Calculated properties

the gas-phase dissociative electron attachment e⁻ + MoO2Br2 → MoO2Br + Br⁻
functional: r²SCAN-D4//ωB97X-D3(BJ)
remark: not checked against measurements
thermochemical threshold energy at 0 K: 0.46 eV

gas-phase dissociative ionization e⁻ + CoCp(CO) → CoCp⁺ + CO + 2 e⁻
functional: ωB97M-V//ωB97X-D3(BJ)
remark: not checked against measurements; unsure, as CCSD(T) disagrees
thermochemical threshold energy at 0 K: 8.48 eV

gas-phase ion-pair formation e⁻ + Si(OH)2(OEt)2 → Si(OH)2(OEt)⁺ + OEt⁻ + e⁻
functional: B2GP-PLYP-D3(BJ)//ωB97X-D3(BJ)
remark: not checked against measurements
thermochemical threshold energy at 0 K: 9.99 eV

the gas-phase dissociative electron attachment e⁻ + PtBr4 → PtBr3⁻ + Br
functional: B2GP-PLYP-D3(BJ)//ωB97X-D3(BJ)
remark: not checked against measurements; a ground state's spin is unsure
thermochemical threshold energy at 0 K: -2.23 eV

gas-phase dissociative ionization e⁻ + Nb(NMe2)2 → Nb(NMe2) + NMe2⁺ + 2 e⁻
functional: ωB97M-V//ωB97X-D3(BJ)
remark: not checked against measurements; a ground state's spin is unsure; the ion is taken intact, though it has a lower isomer
thermochemical threshold energy at 0 K: 12.35 eV

the gas-phase dissociative ionization e⁻ + Hf(OMe)4(OH2) → Hf(OMe)3(OH2)⁺ + OCH3 + 2 e⁻
functional: B2GP-PLYP-D3(BJ)//ωB97X-D3(BJ)
remark: not checked against measurements
thermochemical threshold energy at 0 K: 9.55 eV

gas-phase EI fragmentation pathway MoF3(NH2) + e⁻ → [MoF3]⁺ + NH2 + 2e⁻
functional: B2GP-PLYP-D3(BJ)//ωB97X-D3(BJ)
remark: not checked against measurements
thermochemical threshold energy at 0 K: 12.42 eV

Mg⁺ + SH + 2e⁻ product channel in the electron ionization of gas-phase Mg(SH)
functional: CCSD(T)//ωB97X-D3(BJ)
remark: not checked against measurements
thermochemical threshold energy at 0 K: 9.59 eV

the gas-phase dissociative electron attachment e⁻ + HNEtMe → NEtMe⁻ + H, parent molecule: ethylmethylamine
functional: r²SCAN-D4//ωB97X-D3(BJ)
remark: not checked against measurements
thermochemical threshold energy at 0 K: 3.18 eV

gas-phase dissociative electron attachment e⁻ + InMe2(OCH2CF3) → InMe(OCH2CF3)⁻ + CH3
functional: r²SCAN-D4//ωB97X-D3(BJ)
remark: not checked against measurements
thermochemical threshold energy at 0 K: 0.42 eV

gas-phase dissociative electron attachment e⁻ + Ir(Me-amd) → Ir + Me-amd⁻, Me-amd: N,N'-dimethylacetamidinato
functional: B2GP-PLYP-D3(BJ)//ωB97X-D3(BJ)
remark: not checked against measurements; includes a large, rough spin-orbit shift
thermochemical threshold energy at 0 K: 1.51 eV

gas-phase dissociative ionization e⁻ + tmeda → CH3NCH2CH2N(CH3)2 + CH3⁺ + 2 e⁻, parent molecule: tetramethylethylenediamine
functional: PBE0-D3(BJ)//ωB97X-D3(BJ)
thermochemical threshold energy at 0 K: 13.12 eV

the gas-phase dissociative electron attachment e⁻ + GeCpCl3 → GeCl3⁻ + Cp
functional: PBE0-D3(BJ)//ωB97X-D3(BJ)
remark: not checked against measurements
thermochemical threshold energy at 0 K: -1.27 eV

PtI2 + I⁻ channel of DEA to gaseous PtI3
functional: PBE0-D3(BJ)//ωB97X-D3(BJ)
remark: not checked against measurements
thermochemical threshold energy at 0 K: -1.55 eV

dissociative electron ionisation of an isolated AsHCl2 molecule giving neutral AsCl2, H⁺ and 2 outgoing electrons
functional: PBE0-D3(BJ)//ωB97X-D3(BJ)
remark: not checked against measurements
thermochemical threshold energy at 0 K: 16.29 eV

the gas-phase ion-pair formation e⁻ + SiH(NMe2)3 → SiH(NMe2)2⁺ + NMe2⁻ + e⁻
functional: r²SCAN-D4//ωB97X-D3(BJ)
remark: not checked against measurements
thermochemical threshold energy at 0 K: 8.88 eV